First-principles data

compound  theory  remark  result
intragranular diffusion of Hf in bulk Cu  DFT-PBEsol  the same calculation in r2SCAN missed its lab check  energy of the substitutional Hf above the most stable state of Hf there 0.00 eV; energy of the pair of substitutional Hf and a vacancy on Cu sites above the most stable state of Hf there 1.04 eV
diffusion of Hf along the (10-12)[1-210] symmetric tilt GB in hcp Ru  DFT-PBEsol  the same calculation in r2SCAN missed its lab check  energy of the substitutional Hf above the most stable state of Hf there 0.00 eV; energy of the pair of substitutional Hf and a vacancy on Ru sites above the most stable state of Hf there 1.38 eV
intragranular diffusion of Hf in bulk Ir  DFT-PBEsol  the same calculation in r2SCAN missed its lab check  energy of the substitutional Hf above the most stable state of Hf there 0.00 eV; energy of the pair of substitutional Hf and a vacancy on Ir sites above the most stable state of Hf there 1.75 eV